Computed values

crystal & symmetry & system & functional & remark & result \\
\hline
Rh(111)/Si-terminated 3C-SiC(111) coincidence interface containing S & - & Γ = 1/0.75 atoms/nm², 4:3 interface supercell, twisted by 30°, SiC lattice strained 0.7% and 0.7% & DFT (r2SCAN) & not checked against measurements; an idealized interface, with no sites tried inside the SiC & min E_seg vs. substitutional solute in bulk Rh (E_seg < 0: segregation favored) -0.72 eV \\
wurtzite InN & P6_3mc & Sn_In defect & r²SCAN with HSE06 band edges & a further charge may be stable; this method missed its lab check & highest stable defect charge state 1 e; lowest stable defect charge state 0.00 e \\
amorphous Si4O5N2 network & - & one Kr atom & transition-state theory on r²SCAN on r²SCAN+rVV10 geometries & not checked against measurements; a learned potential made the glass; uncertain by an order of magnitude or more; a real film may be far more permeable & common logarithm of the infinite-dilution permeability in mol m⁻¹ s⁻¹ Pa⁻¹ at T = 25 °C (median of 5 supercells) -71.5; common logarithm of the infinite-dilution permeability in mol m⁻¹ s⁻¹ Pa⁻¹ at T = 200 °C (median of 5 supercells) -50.3; common logarithm of the infinite-dilution permeability in mol m⁻¹ s⁻¹ Pa⁻¹ at T = 400 °C (median of 5 supercells) -39.6; common logarithm of the infinite-dilution permeability in mol m⁻¹ s⁻¹ Pa⁻¹ at T = 900 °C (median of 5 supercells) -28.7 \\
CH2NH* → CHNH* + H* on Cu(111) & - & - & RPBE//rev-vdW-DF2 & - & activation energy from the adsorbed reactant 1.39 eV; ETS relative to the gas-phase reactant 1.21 eV \\
gas-phase dissociative ionization e⁻ + GeMe(NMe2) → GeMe + NMe2⁺ + 2 e⁻ & - & - & ωB97M-V//ωB97X-D3(BJ) & not checked against measurements; a ground state's spin is unsure; the ion is taken intact, though it has a lower isomer & thermodynamic threshold energy at 0 K 12.06 eV \\
amorphous Ga-Zn mixed oxide with a molar Ga-to-Zn ratio of 5:1 & - & O atom (bonded to 3 Ga; 3.73 Å from the defect) at interstitial H (charge -1; as a hydroxyl; nearest metals Zn at 2.4 Å, Ga at 2.4 Å, Ga at 2.9 Å, Ga at 3.1 Å and Ga at 3.6 Å) & LAK on r²SCAN geometries & such values missed their lab check; a learned potential made the glass; metals trap two of the electrons, and in HSE06 such forms are almost never as stable as charge +1; includes a lasting rearrangement of the glass & oxygen-17 quadrupolar coupling C_Q 5.26 MHz \\
gas-phase electron-impact dissociative ionization ZrCl3(O2CH) + e⁻ → Cl⁺ + ZrCl2(O2CH) + 2e⁻ & - & - & B2GP-PLYP-D3(BJ)//ωB97X-D3(BJ) & not checked against measurements & thermodynamic threshold energy at 0 K 17.64 eV \\
bare (0001) surface of α-Al2O3 & - & surface O atom (bonded to H and 3 Al; donating an H bond to O; 0.1 Å below the adsorbate-free surface's top heavy atom) beside reacted EtCOOH (split into C3H5O2 (on Al) and H (on O)), θ = 0.73 nm⁻² & r²SCAN ΔSCF on r²SCAN+rVV10 geometries & other products may be lower & O 1s BE (vs. E_vac of the adsorbate-free surface, one-point calibration to experiment) 537.25 eV; ΔBE(O 1s) vs. the substrate peak 1.91 eV; O 1s core-level shift excluding final-state screening, relative to the same line of the substrate 1.33 eV; final-state relaxation term in BE(O 1s) − BE(substrate O 1s) 0.58 eV \\
cluster of 2 Ti atoms on a MoS2 monolayer & - & - & r²SCAN+rVV10 & this method missed its lab check; reactions weren't searched for, so a lower one may exist & energy of a surface-bond-breaking form relative to the ground-state intact form -2.65 eV \\
Ce-doped tetragonal HfO2 (P42/nmc) with 3.12% of the cation sites substituted & - & fully relaxed Hf31CeO64 supercell, one special quasi-random structure & r²SCAN+rVV10 & not checked against measurements & bulk modulus (Voigt–Reuss–Hill average) 207 GPa; shear modulus (Voigt–Reuss–Hill average) 73 GPa \\
amorphous form of Ga2O3 & - & O atom (bonded to 3 Ga; 3.56 Å from the defect) (the lower in coupling of 2 such) at an O vacancy holding two H (charge 0; as two H on metals; the missing O was bonded to 3 Ga; nearest metals Ga at 1.8 Å, Ga at 1.8 Å, Ga at 2.5 Å, Ga at 3.1 Å and Ga at 3.5 Å) & HSE06 on r²SCAN geometries & such values missed their lab check; a learned potential made the glass & oxygen-17 quadrupolar coupling C_Q 4.48 MHz \\
freestanding WSe2 monolayer with adsorbed H2 & - & molecular adsorption, coverage 0.66 nm⁻² & r²SCAN+rVV10 & - & surface preparation energy (distortion to the adsorption geometry) 0.00 eV; adsorbate deformation energy 0.00 eV; interaction energy of the deformed adsorbate and surface -0.03 eV; adsorption energy contribution from nonlocal vdW correlation -0.03 eV; change in zero-point vibrational energy on adsorption 0.02 eV; highest harmonic wavenumber of the adsorbate 4403 cm^-1 \\
aq. reaction producing H2 + GeH2(OH)(GeH3) from H2O + GeH3(GeH3) & - & in pure water, 1 M undissociated molecules, continuum solvation only & ωB97M-V/SMD//B3LYP-D4 & checked against only a few measurements & reaction free energy at 25 °C 4.1 kJ mol⁻¹; Eel(products) − Eel(reactants) 17.1 kJ mol⁻¹ \\
baddeleyite (ZrO2) & - & Ru_Zr defect, spin magnetic moments of 2 and 1 μB in charge states 0 and -1, respectively & DFT (r2SCAN) & such values missed their lab check & PL band width W(0 K) for electron capture by the 0 state 0.51 eV \\
tetragonal WSi2 & I4/mmm & one B atom captured by the W monovacancy, B adjacent to 4 Si and 3 W, including the cost of creating the vacancy, alpha-rhombohedral boron as B source, elemental reservoir for the removed W & DFT (r2SCAN) & not checked against measurements; vacancy energies converge slowly with the cell's size in this crystal & dissolution energy neglecting zero-point vibrations 5.17 eV \\
OH adsorbed on β-Si3N4(0001) with 6.0 OH and 6.0 NH per nm² & - & coverage 0.67 per nm², reacted: OH2 (with H from the surface, unbound) & HSE06-D3//r²SCAN+rVV10 & not checked against measurements; the surface is metastable, as it has a lower form; other products may be lower & E_ads for reactive adsorption from the gas phase (negative if exothermic) -0.51 eV \\
gas-phase ion-pair formation e⁻ + SiMe2(NEt2) → SiMe2⁻ + NEt2⁺ (rearranged) + e⁻ & - & - & PBE0-D3(BJ)//ωB97X-D3(BJ) & not checked against measurements & thermodynamic threshold energy at 0 K 7.54 eV \\
a shorted capacitor of tetragonal (P4mm) BaTiO3 (001) between Pt(001) electrodes & - & 17 cation planes thick, ending in TiO2, at -3% biaxial strain, fcc Pt strained to fit the film, abrupt single-domain model & PBEsol on r²SCAN+rVV10 geometries & not checked against measurements; a band edge is near the Fermi level in r2SCAN+rVV10, so carriers may spill into the film & through-thickness electric field in the film (positive along P, negative against it) -1.8 MV/cm \\
(100)-oriented HfF4 surface & - & reaction Hf(hfac)2* + F* + Hhfac(g) → Hf(hfac)3* + HF(g) at a top Hf atom (originally bonded to 6 F), 1.52 nm² surface cell & ωB97M-V//r²SCAN+rVV10 & not checked against measurements; a state may be metastable; crowded by its periodic images & reaction energy of ligand uptake 0.33 eV \\
orthorhombic TiSi2 & Cmcm & Ti_Si defect, 4c Si position, closest atom Si at 2.51 Å & LAK + defect scattering theory & not checked against measurements & direction-averaged residual resistivity per atomic percent in the dilute limit 72.6 μΩ cm per at.% \\
polar orthorhombic (Pca21) Hf0.5Zr0.5O2 with Ca on 3.12% of the cation sites and compensating vacancies on 1.56% of the O sites & - & film orientation (001), -2% biaxial strain, Zr16Hf15CaO63 simulation cell, one quasi-random structure & r²SCAN+rVV10 & - & effective coordination number of calcium 5.9; average bond length lav of Ca 2.276 Å; effective coordination number of hafnium 6.7; average bond length lav of Hf 2.113 Å; effective coordination number of zirconium 6.7; average bond length lav of Zr 2.128 Å \\
splitting of surface-bound Si2H6 into 2 surface-bound SiH3 fragments on molybdenum(110) with a pre-existing chlorine coverage of 5.3 atoms per nm² & - & surface cell area 1.12 nm² & harmonic transition-state theory on rev-vdW-DF2 & this method missed its lab check on clean surfaces' barriers; an adsorbate has partly split; it may split as it lands; the layer rearranges into a higher form than its reference, and a lower one may exist & decadic logarithm of the forward rate coefficient in s⁻¹ at 200 °C 8.2; decadic logarithm of the forward rate coefficient in s⁻¹ at 300 °C 9.0; decadic logarithm of the forward rate coefficient in s⁻¹ at 400 °C 9.6 \\
excess oxygen atom in a-Ti42Si8N50 & - & one simulation cell, energetically preferred site, four Ti atoms at 1.97, 2.01, 2.14 and 2.20 Å, ZPE neglected & RPBE on rescaled r²SCAN geometries & not checked against measurements; a learned potential made the glass & solution energy per atom at the energetically most favourable site, relative to spin-triplet O2(g) -3.86 eV \\
gas-phase reaction AlH2(iPr-amd) → AlH(CH3CH(CH3)NC(CH2)NCH(CH3)CH3) + H2 & - & iPr-amd: N,N'-diisopropylacetamidinate & PBE0-D3(BJ) & the same calculation in ωB97M-V missed its lab check on main-group barriers & activation enthalpy at 298 K (one step) 202.0 kJ mol⁻¹; single-step activation entropy at 298 K and 1 bar -36 J/(mol K) \\